Calculated properties

Ga2YLaO6 (space group R32), pressurized to 15 GPa | GGA-PBE | calculated direct band gap 4.356 eV
HfSi3C4 (space group P3m1), at 15 GPa | RPBE | calculated direct band gap 1.291 eV
InAlSb2 (space group P-4m2), +2% biaxial strain in the (110) plane | revTPSS | calculated direct band gap 0.458 eV
Na6AsBi (space group P-6m2) | HSEsol | calculated direct band gap 0.266 eV